Simulation summary

| Compound | Symmetry | Method | Formation energy per atom [eV/atom] |
|---|---|---|---|
| ordered ZnSn2Se2.5Te0.5 | P3m1, #156 | PET-OMAD-S (machine-learned potential) | -0.39 |